First-principles data

compound & symmetry & case & functional & remark & result \\
\hline
CsO & Immm & +1% uniaxial strain along [001] & GLLB-SC & - & hole effective mass m_h* harmonically averaged over directions 1.874 m₀ \\
Ba2ZrTiO6 & P4/mmm & at 4 GPa & r2SCAN & doubtful & hole effective mass m_h* harmonically averaged over directions 1.168 m₀ \\
Al2GaN3 & P3m1 & - & AM05 & - & hole effective mass m_h* harmonically averaged over directions 0.691 m₀ \\
La4Y2O9 & C2/m & at 10 GPa & PBE & - & hole effective mass m_h* harmonically averaged over directions 1.696 m₀ \\
Mg5S2Se2Te & R3m & - & RPBE & - & hole effective mass m_h* harmonically averaged over directions 0.511 m₀ \\
AlInO3 & R3c & - & LDA & - & hole effective mass m_h* harmonically averaged over directions 2.625 m₀ \\
MgZn5O6 & R3 & -2% biaxial strain in the (0001) plane & PBE & - & hole effective mass m_h* harmonically averaged over directions 0.596 m₀; strain energy 6.747 meV/atom; mean in-plane stress (negative in compression) -4.290 GPa \\
Hg2Zn2SSe3 & Pm & - & r2SCAN & - & hole effective mass m_h* harmonically averaged over directions 0.153 m₀ \\
Si3Ge3N8 & Pm & -0.5% biaxial strain in the (001) plane & PBE & doubtful & hole effective mass m_h* harmonically averaged over directions 1.361 m₀ \\
Sc2O2Se & I4/mmm & at 10 GPa & PBEsol & - & hole effective mass m_h* harmonically averaged over directions 0.447 m₀ \\
PbMgSSe & R3m & - & WC & - & hole effective mass m_h* harmonically averaged over directions 0.631 m₀ \\
HfZrO4 & P-4m2 & at 4 GPa & r2SCAN & doubtful & hole effective mass m_h* harmonically averaged over directions 1.661 m₀ \\
Mg3CdO4 & Cm & at 4 GPa & PBEsol & - & hole effective mass m_h* harmonically averaged over directions 2.267 m₀ \\
Ti2N2O & Cmc2_1 & - & LDA+U & doubtful & hole effective mass m_h* harmonically averaged over directions 2.093 m₀ \\
SnSi3O8 & C2 & at 6 GPa & LDA & - & hole effective mass m_h* harmonically averaged over directions 2.014 m₀ \\
Sn3SiO8 & R-3 & +2% uniaxial strain along [11-20] & r2SCAN & doubtful & hole effective mass m_h* harmonically averaged over directions 1.962 m₀ \\